First-principles data

1. SiHCH₃* fragmentation step giving CH₃* + SiH* on an Mo(110) slab: harmonic transition-state theory on RPBE//rev-vdW-DF2 log10 of the forward rate constant in s⁻¹ (200 °C) -1.1, log10 of the forward rate constant in s⁻¹ (300 °C) 1.2, log10 of the forward rate constant in s⁻¹ (400 °C) 2.8, log10 of the backward rate constant in s⁻¹ (300 °C, per site at unit coverages) 3.9
2. elementary step CH₃C(CH₂)O* + O* → CH₃C(CH)O* + OH* on Ru(0001): harmonic transition-state theory on rev-vdW-DF2 (remark: this method missed its lab check on barriers) log10 of the forward rate constant in s⁻¹ (200 °C, per site at unit coverages) 1.2, log10 of the forward rate constant in s⁻¹ (300 °C, per site at unit coverages) 3.4, log10 of the forward rate constant in s⁻¹ (400 °C, per site at unit coverages) 5.0, log10 of the backward rate constant in s⁻¹ (300 °C, per site at unit coverages) 5.5